Calculated properties

GePt2Si (No. 31) was studied in MACE-MPA-0 (machine-learned potential), where its Hill shear modulus equals 53.76 GPa, its Hill-averaged Young's modulus equals 145.9 GPa and its highest zone-center phonon frequency of the computed cell equals 355.0 cm⁻¹.

Within HSE06, Cd2SSe (No. 186) is found to have a calculated band gap of 1.38 eV.